Simulation summary

compound & space group & case & method & remark & overall reaction energy per atom removed [eV] \\
\hline
alpha-AlF₃ (011̄2), 5-fold coordinated site & - & reaction Al* + 3 F* + 2 NH3(g) → Al vacancy + AlF(NH2)2(g) + 2 HF(g) at a top Al atom (originally bonded to 5 F), 1.92 nm² cell & rev-vdW-DF2//r²SCAN+rVV10 & r2SCAN+rVV10 missed its lab check on which materials etch & 6.58 \\
NiCl2(10-14) & - & reaction Ni* + 2 Cl* + 2 NMe3(g) → Ni vacancy + NiCl2(NMe3)2(g) at a top Ni atom (originally bonded to 5 Cl), 1.44 nm² cell & RPBE//r²SCAN+rVV10 & not checked against measurements & 0.24 \\
fluorinated monoclinic ZrO2(-111), with 18.0 F per nm² & - & reaction Zr* + 4 F* + 4 Hacac(g) → Zr vacancy + Zr(acac)4(g) + 4 HF(g) at a top Zr atom (originally bonded to already come out onto the surface, 6.4 Å from its site, and has 6 F), in a rebuilt form of the surface, 1.33 nm² cell & HSE06-D3(BJ)//r²SCAN+rVV10 & r2SCAN+rVV10 missed its lab check on which materials etch; the surface has many rebuilt forms, and lower ones may exist; the surface is metastable, as it has a lower form & 2.63 \\
β-ZrF₄(100) decorated with a single ZrF₄ unit & - & reaction Zr* + 4 F* + 2 Zn(C2H5)2(g) → ZrF2(C2H5)2(g) + 2 ZnF(C2H5)(g) at the added Zr atom (originally bonded to 6 F), 1.54 nm² cell & r²SCAN+rVV10 & this method missed its lab check on which materials etch & 4.37 \\
amorphous-phase Al₂O₃, θ(F) = 7.2 nm⁻² & - & reaction Al* + 3 F* + 3 H2(g) → Al vacancy + AlH3(g) + 3 HF(g) at a top Al atom (originally bonded to 2 O and 2 F), 1.11 nm² cell & ωB97M-V//r²SCAN+rVV10 & r2SCAN+rVV10 missed its lab check on which materials etch; one patch of a glass that a learned potential made; the surface is metastable, as it has a lower form & 8.21 \\
YF₃(010) slab & - & reaction Y* + 3 F* + SiCl4(g) → Y vacancy + YF2Cl(g) + SiFCl3(g) at a top Y atom (originally bonded to 8 F), 1.66 nm² cell & RPBE//r²SCAN+rVV10 & r2SCAN+rVV10 missed its lab check on which materials etch & 3.10 \\
β-ZrF₄(100) decorated with a single ZrF₄ unit & - & reaction Zr* + 4 F* + Si(CH3)3(OCH3)(g) → ZrF3(OCH3)(g) + SiF(CH3)3(g) at the added Zr atom (originally bonded to 6 F), 1.54 nm² cell & rev-vdW-DF2//r²SCAN+rVV10 & r2SCAN+rVV10 missed its lab check on which materials etch & 1.18 \\
F-terminated β-Ga₂O₃(010) (11.6 F/nm²) & - & reaction Ga* + 3 F* + 2 Sn(acac)2(g) → Ga vacancy + GaF(acac)2(g) + 2 SnF(acac)(g) at a top Ga atom (originally bonded to 3 F and 2 O), 1.37 nm² cell & rev-vdW-DF2//r²SCAN+rVV10 & r2SCAN+rVV10 missed its lab check on which materials etch; the surface is metastable, as it has a lower form & 2.62 \\
ZnF2(110) with one added ZnF2 unit & - & reaction Zn* + 2 F* + Al(CH3)3(g) → ZnF(CH3)(g) + AlF(CH3)2(g) at the added Zn atom (originally bonded to 5 F), 1.65 nm² cell & r²SCAN+rVV10 & this method missed its lab check on which materials etch & 1.01 \\
fluorinated wurtzite ZnO(10-10), with 11.9 F per nm² & - & reaction Zn* + 2 F* + 2 HCl(g) → Zn vacancy + ZnCl2(g) + 2 HF(g) at a top Zn atom (originally bonded to 4 F and 1 O), 1.34 nm² cell & rev-vdW-DF2//r²SCAN+rVV10 & r2SCAN+rVV10 missed its lab check on which materials etch; the surface is metastable, as it has a lower form & 1.00 \\
MgCl₂(101̄4) slab & - & reaction Mg* + 2 Cl* + Hacac(g) → Mg vacancy + MgCl(acac)(g) + HCl(g) at a top Mg atom (originally bonded to 5 Cl), 1.56 nm² cell & r²SCAN+rVV10 & this method missed its lab check on which materials etch & 2.70 \\
amorphous-phase HfO₂, θ(F) = 6.7 nm⁻² & - & reaction Hf* + 4 F* + NH3(g) → Hf vacancy + HfF4(NH3)(g) at a top Hf atom (originally bonded to 5 F and 1 O), 1.19 nm² cell & RPBE//r²SCAN+rVV10 & not checked against measurements; one patch of a glass that a learned potential made; the surface is metastable, as it has a lower form & 0.78 \\
amorphous HfF₄ & - & reaction Hf* + 4 F* + 4 Sn(acac)2(g) → Hf vacancy + Hf(acac)4(g) + 4 SnF(acac)(g) at a top Hf atom (originally bonded to 6 F), 1.39 nm² cell & HSE06-D3(BJ)//r²SCAN+rVV10 & r2SCAN+rVV10 missed its lab check on which materials etch; one site of one small amorphous model & 1.87 \\
amorphous HfOF2 & - & reaction Hf* + 4 F* + 2 HBr(g) → Hf vacancy + HfF2Br2(g) + 2 HF(g) at a top Hf atom (originally bonded to 6 F), 1.39 nm² cell & rev-vdW-DF2//r²SCAN+rVV10 & r2SCAN+rVV10 missed its lab check on which materials etch; one site of one small amorphous model & 2.69 \\
solid CoCl₂ & R-3m & etch reaction CoCl2(s) + DME(g) → CoCl2(DME)(g) (DME = 1,2-dimethoxyethane) & rev-vdW-DF2//r²SCAN+rVV10 & only r2SCAN+rVV10 has a lab check's verdict & 0.68 \\
InF₃(011̄2) slab & - & reaction In* + 3 F* + 3 SiH4(g) → In vacancy + InH3(g) + 3 SiH3F(g) at a top In atom (originally bonded to 6 F), 1.17 nm² cell & HSE06-D3(BJ)//r²SCAN+rVV10 & r2SCAN+rVV10 missed its lab check on which materials etch & 2.66 \\
GaF3(01-12) with one added GaF3 unit & - & reaction Ga* + 3 F* + 3 CH4(g) → Ga(CH3)3(g) + 3 HF(g) at the added Ga atom (originally bonded to 6 F), 2.01 nm² cell & RPBE//r²SCAN+rVV10 & r2SCAN+rVV10 missed its lab check on which materials etch & 3.81 \\
amorphous AlOF & - & reaction Al* + 3 F* + 2 C2H6(g) → Al vacancy + AlF(C2H5)2(g) + 2 HF(g) at a top Al atom (originally bonded to 4 F and 2 O), in a rebuilt form of the surface, 1.39 nm² cell & ωB97M-V//r²SCAN+rVV10 & r2SCAN+rVV10 missed its lab check on which materials etch; one site of one small amorphous model & 9.28 \\
ScF3(100) at its fivefold site & - & reaction Sc* + 3 F* + 3 HCl(g) → Sc vacancy + ScCl3(g) + 3 HF(g) at a top Sc atom (originally bonded to 5 F), 1.62 nm² cell & rev-vdW-DF2//r²SCAN+rVV10 & r2SCAN+rVV10 missed its lab check on which materials etch; the vacancy's form may be peculiar to r2SCAN+rVV10 & 5.57 \\
solid LaF₃ & P-3c1 & etch reaction LaF3(s) + 2 C2H6(g) → LaF(C2H5)2(g) + 2 HF(g) & ωB97M-V//r²SCAN+rVV10 & only r2SCAN+rVV10 has a lab check's verdict & 10.31 \\
solid CaF₂ & Fm-3m & etch reaction CaF2(s) + CH3COOH(g) → CaF(CH3COO)(g) + HF(g) & RPBE//r²SCAN+rVV10 & only r2SCAN+rVV10 has a lab check's verdict & 2.92 \\
LiF(100) slab & - & reaction Li* + F* + CH4(g) → Li vacancy + Li(CH3)(g) + HF(g) at a top Li atom (originally bonded to 5 F), 1.18 nm² cell & ωB97M-V//r²SCAN+rVV10 & r2SCAN+rVV10 missed its lab check on which materials etch & 6.65 \\
bulk In2O3 & Ia-3 & etch reaction 1/2 In2O3(s) + 3 HCl(g) + 2 NH3(g) → InCl3(NH3)2(g) + 1.5 H2O(g) & rev-vdW-DF2//r²SCAN+rVV10 & only r2SCAN+rVV10 has a lab check's verdict & -2.39 \\